beta-Si3N4, P on the Si site paired with H in an interstitial position, net charge 0 e by r²SCAN (remark: such values missed their lab check) → initial-state N 1s binding-energy shift from the perfect crystal (mean over 2 atoms 1.7 Å from the defect's centre, the lower in value of 2 sorts there) 0.40 eV, initial-state N 1s binding-energy shift from the perfect crystal (one atom 1.7 Å from the defect's centre, the higher in value of 2 sorts there) 0.49 eV, initial-state N 1s binding-energy shift from the perfect crystal (one atom 2.1 Å from the defect's centre) -0.44 eV, initial-state Si 2p binding-energy shift from the perfect crystal (mean over 2 atoms 2.8 Å from the defect's centre) 0.18 eV, initial-state Si 2p binding-energy shift from the perfect crystal (mean over 2 atoms 3.0 Å from the defect's centre) 0.05 eV, initial-state Si 2p binding-energy shift from the perfect crystal (mean over 2 atoms 3.1 Å from the defect's centre) 0.04 eV
GaN, Hf on the Ga site, net charge +1 e by r²SCAN (remark: such values missed their lab check) → initial-state N 1s binding-energy shift from the perfect crystal (mean over 3 atoms 2.0 Å from the defect's centre, the lower in value of 2 sorts there) 0.37 eV, initial-state N 1s binding-energy shift from the perfect crystal (one atom 2.0 Å from the defect's centre, the higher in value of 2 sorts there) 0.44 eV, initial-state N 1s binding-energy shift from the perfect crystal (one atom 3.1 Å from the defect's centre) 0.58 eV
AlN, Os on the Al site, net charge +1 e by r²SCAN (remark: such values missed their lab check) → initial-state N 1s binding-energy shift from the perfect crystal (mean over 3 atoms 2.0 Å from the defect's centre) 1.54 eV, initial-state N 1s binding-energy shift from the perfect crystal (one atom 2.1 Å from the defect's centre) 1.24 eV, initial-state N 1s binding-energy shift from the perfect crystal (one atom 2.7 Å from the defect's centre) 1.13 eV